LAK on r²SCAN geometries run on F-43m AlAs host with silicon incorporated at 3.12% of the arsenic lattice positions (6.8×10²⁰ cm⁻³), non-SOC calculation, ordered array of neutral impurities, host at its undoped r2SCAN lattice constants (remark: the same calculation in HSE06 missed its lab check; the mass is rough, as the band is strongly mixed) finished: optical effective mass of holes m*_opt = 0.574 m₀, ħω_p = 1.28 eV
r²SCAN on HSE06 geometries run on wurtzite aluminum nitride, magnesium–vacancy complex (Mg_Al–V_N), charge +1, spin 1/2, about Cs symmetry, nucleus: Al with 4 N at 1.84 to 1.90 Å, 3.16 Å from the atom with the most spin (remark: the isotropic part lacks core polarization) finished: isotropic ²⁷Al HFCC = 6.87 MHz, ²⁷Al anisotropic hyperfine constant b (A∥ = a + 2b) = 0.29 MHz
HSE06 run on HfO2 (Pca21), N on O's site, on the O site with 3 Hf neighbours at a mean 2.10 Å, net spin 1 μB at charge +4 and 0 μB at charge +3 (remark: it has rearranged away from the named sites; one charge is never the lowest (negative U); such energies were too low in their lab check) finished: E_em for electron capture at q = +4 (vertical, if radiative) = 3.74 eV, vertical photoionisation energy for hole release from charge state +4 = 2.35 eV
DD-r²SCAN run on gallium antimonide-I, gallium vacancy, total spin moment of 2 μB in the -1 charge state and 1 μB in the -2 charge state (remark: the spin is unsure; depends on the cell's size; such barriers missed their lab check, and real ones can be far lower) finished: Marcus activation energy for electron capture by the defect in charge state -1 = 0.49 eV, E_b (Marcus), hole capture, q = -2 = 0.29 eV
r²SCAN+rVV10 run on clean (010) surface of β-Ga2O3, surface O atom (bonded to Mo of the adsorbate; 0.1 Å above the adsorbate-free surface's top heavy atom) beside intact adsorbed MoF6, areal coverage of 0.73 per square nanometer (remark: the surface is metastable, as it has a lower form; partly dissociated, with a bond stretched by over 18%; at best metastable, as a reacted form is lower; a bond of the surface opens) finished: O(surface)-Mo(adsorbate) bond distance = 1.73 Å
transition-state theory with Eckart tunneling on ωB97M-V//ωB97X-D3(BJ) run on vapor-phase conversion of CoCl2 into Co(SiH2Cl)Cl3 via SiH2Cl2 oxidative addition (remark: this method missed its lab check on rates; needs a change of spin, so may be far slower; may be far slower at low pressure; a path in another spin may be far faster) finished: log10 of the rate constant in cm³ molecule⁻¹ s⁻¹ (100 °C, sextet path, high-pressure limit) = -69.9, log10 of the rate constant in cm³ molecule⁻¹ s⁻¹ (200 °C, sextet path, high-pressure limit) = -57.9, log10 of the rate constant in cm³ molecule⁻¹ s⁻¹ (300 °C, sextet path, high-pressure limit) = -50.0, log10 of the rate constant in cm³ molecule⁻¹ s⁻¹ (400 °C, sextet path, high-pressure limit) = -44.5
HISS run on H interstitial in amorphous In-Sn-O (In:Sn = 9:1), avg. over sites (remark: a learned potential made the glass; not checked against measurements) finished: level depth E_C − ε(+1/-1) with charge -1 limited to the hydride form = -1.11 eV
ωB97X-D3(BJ) run on the gas-phase protolysis Ti(NH2)3F + NH3 → Ti(NH2)4 + HF finished: Ti–F bond distance (reacting bond, first reactant) = 1.79 Å, Mayer bond order of the first reactant's reacting titanium–fluorine bond = 0.89, first reactant's Hirshfeld charge on titanium = 0.63 e, R_H–N (reacting bond in reactant 2) = 1.01 Å, H–N Mayer bond order in the second reactant (reacting bond) = 1.00
HSE06 run on quartz-type germania, gold-for-germanium substitution (remark: a further charge may be stable) finished: maximum stable charge state = 3 e, lowest value of q among the stable charge states = -3 e
optB88-vdW//rev-vdW-DF2 run on SiH2Br2* → SiH2Br* + Br* on Si-terminated ZrSi2(021) (c < a < b) (remark: the same calculation in rev-vdW-DF2 missed its lab check; the saddle is mainly another motion than the bond's breaking) finished: activation barrier relative to the adsorbed reactant = 0.25 eV, E_TS − E(gas-phase reactant) = -0.33 eV
optB88-vdW//rev-vdW-DF2 run on AlH3 on Al-terminated Ni2Al3(10-11) (remark: the same calculation in rev-vdW-DF2 missed its lab check on binding energies) finished: free energy of adsorption with harmonic vibrational contributions at 200 °C and 10 Pa = -1.04 eV, free energy of adsorption with harmonic vibrational contributions at 300 °C and 10 Pa = -0.78 eV, free energy of adsorption with harmonic vibrational contributions at 400 °C and 10 Pa = -0.53 eV
r2SCAN run on a-Ga-Zn-O (cation ratio Ga:Zn = 1:1), Zn atom (with a share of the trapped electrons; neighbours O at 1.85 and 2.36 Å; nearest metal Ga at 2.39 Å; 1.89 Å from the defect) at an O vacancy (charge 0; the missing O was bonded to 2 Ga and 1 Zn; nearest metals Ga at 1.7 Å, Zn at 1.9 Å, Ga at 2.9 Å, Ga at 3.0 Å and Ga at 3.6 Å) (remark: not checked against measurements; a learned potential made the glass; includes a lasting rearrangement of the glass; with the core hole its sign may differ) finished: initial-state Zn 1s binding energy relative to the average for zinc in the defect-free film = 1.33 eV, ΔE_B(Zn 1s, initial state) with respect to the same site in the defect-free cell = 0.57 eV